DFT results

Task: estimate the B3LYP+SOC result for monoclinic CdIn2GeSbAs3 (Cm) (remark: doubtful).
Answer: computed direct band gap 0.401 eV

Task: estimate the PET-OMat-S (machine-learned potential) result for tetragonal In4GaP4As (I-4m2) (P = 1 GPa).
Answer: volume per atom 25 Å³/atom